Simulation summary

A nitrogen-on-oxygen substitution in tetragonal rutile tin dioxide (charge +1, spin 1, about Cs symmetry, nucleus: Sn with 6 O at 2.05 to 2.11 Å, 4.96 Å from the atom with the most spin, mean of 2 alike) was studied in hybrid DFT (HSE06) (remark: this charge is never the stable one; the isotropic part lacks core polarization), where its principal ¹¹⁹Sn hyperfine coupling constant of smallest magnitude equals 13.4 MHz, its intermediate-magnitude principal component of the tin-119 hyperfine interaction equals 15.8 MHz and its largest-magnitude ¹¹⁹Sn A-tensor principal component equals 15.9 MHz.